Q: What does r²SCAN give for the Hf site occupied by Al in a stack of amorphous HfO2 between two W(110) contacts with an extra 6.2 O per nm² (amorphous HfO2 region, 3.1 Å away from the last atomic plane of the electrode at interface 1, bonded to 7×O, 8.8×10¹³ cm⁻²) (remark: one site in one model; includes a wider rearrangement of the stack; not checked against measurements)?
A: The ΔH_f at the electrode Fermi level vs. fcc Al and hcp Hf is 1.21 eV.